First-principles data

Boltzmann equation in r2SCAN+rVV10 predicts that Ag₂In₂GeS₆ (Cc, #9) has a proportion of κ_L due to wave-like phonon tunnelling at room temperature (Boltzmann equation, r2SCAN) of 22.63 %, a κ_ph anisotropy ratio (max/min, 300 K, r2SCAN-BTE) of 1.53, a lowest directional κ_L at room temperature (r2SCAN, phonon BTE) of 0.52 W/mK, a mean relative phonon linewidth at room temperature (BTE, r2SCAN) of 4.74 %, a r2SCAN BTE lattice thermal conductivity at room temperature, averaged over x, y and z of 0.65 W/mK and an average lattice thermal conductivity at room temperature for a grain size of 20 nm (r2SCAN+rVV10) of 0.346 W/mK. DFT (r2SCAN) predicts that FeSn₂ (P6₂22, #180) (wavelength: 555, thickness: 200) has a CIE 1976 colour parameter b* of 3, a chroma of 3, a solar absorption efficiency of a flat surface of 36 %, a daylight transmittance at a film thickness of 200 nm of 0.00 %, a hyperbolic window width ΔE of 0.00 eV and a difference in %R between polarizations (λ = 555 nm) of 6 points.